Calculated properties

monoclinic Zr$_{3}$Rh$_{6}$Fe$_{2}$Co (C2/m); PET-OMat-S (machine-learned potential) (remark: not the ground state); shear modulus (Hill average): 61.47 GPa; Young's modulus (Hill average): 160.1 GPa; Poisson's ratio (Hill average): 0.302; longitudinal speed of sound in a polycrystal: 4.724 km/s; transverse speed of sound in a polycrystal: 2.515 km/s; elastic Debye temperature: 338.3 K
orthorhombic Zn$_{3}$STe$_{2}$ (Imm2); PET-MAD-S 1.6 (machine-learned potential); formation energy: -0.70 eV per atom
TiPtS2Se2 (C2/m), on the lattice of SnPtS2Se2; r2SCAN+rVV10; lowest optical phonon at the zone centre (negative if imaginary): -138.1 cm⁻¹
monoclinic Ba$_{2}$SnPbO$_{6}$ (C2/m); r²SCAN (remark: without LO-TO splitting); highest zone-center phonon: 691 cm⁻¹